Computed values

[r2SCAN on HSE06 geometries] 4H-silicon carbide, Cd dopant on a Si site, 4H phase, net charge -1, total spin 1/2, h site of the Si sublattice, approximate point group C1: spin population summed over all C atoms = 0.89 electrons, spin population summed over all Cd atoms = 0.08 electrons, spin population summed over all Si atoms = 0.04 electrons
[HSE06] diamond (carbon), substitutional Os, spin-1/2 defect with charge -1 in a roughly C_3v configuration: spin population summed over all C atoms = 0.71 electrons, spin population summed over all Os atoms = 0.29 electrons
[DD-PBE0 on HSE06 geometries] o-hafnia (Pca2_1), C dopant on an O site adjacent to a F dopant on an O site, q = +2, S = 1/2, 3-fold and 3-fold coordinated O sites with mean Hf–O distances of 2.10 and 2.10 Å, approximate C1 symmetry (remark: the electron may be partly the host's own): spin population summed over all C atoms = 0.62 electrons, spin population summed over all F atoms = 0.02 electrons, spin population summed over all Hf atoms = 0.13 electrons, spin population summed over all O atoms = 0.23 electrons